Simulation summary

silica (space group #227), +1.2% uniaxial strain along [111]
functional: Vashishta (force field)
strain-induced change in total energy: 0.589 meV atom⁻¹
uniaxial stress (tension positive): 0.908 GPa

Zr2CO (space group P4/mmm)
functional: DFT (PBE)
atomic volume: 13 Å^3/atom